r2SCAN run on N at the Σ3 (111)[1-10] symmetric tilt grain boundary of bcc W, 0.70 nm² per solute atom (remark: not checked against measurements) finished: surface segregation energy from an interstitial site in bulk W, solute at its most stable site on either fracture surface (negative if bound) = -3.08 eV